- P6/mmm AlB₂ (0001)/P6₃/mmc Ti₃Al (0001) interface: r2SCAN+rVV10 work of interfacial separation 6.44 J m-2, shortest distance across the interface 2.35 Å, contact potential difference 1.58 eV
- lanthanum substituted for germanium or silicon at the interface between SiO₂ and the Si₀.₇₅Ge₀.₂₅(001) substrate, 1.66×10¹⁴ per cm²: DFT (r2SCAN) (remark: energies inside the insulator are largely the cost of charging the slab; a lone dopant may differ; an idealized interface; this method failed its lab check) dopant energy on the Si sublattice deep inside SiO₂, relative to the primary interface site 1.83 eV